crystal, space group, system, theory, result
CsPb₂F₅, No. 139, +0.8% strain applied along the [100] axis, PET-MAD-S 1.6+D3(BJ) (machine-learned potential), total energy per atom referenced to zero strain 0.249 meV per atom; stress along the uniaxial loading direction (positive for tension) 0.543 GPa
NbPtAl₂, No. 123, -0.75% strain applied along the [001] axis, WC, calculated bandgap 0.0 eV
NbPt3, Fmmm, -, HISS, calculated bandgap 0.0 eV
ZnCdSSe, No. 8, under 1 GPa pressure, MS-PBEl, V/N 24 Å3/atom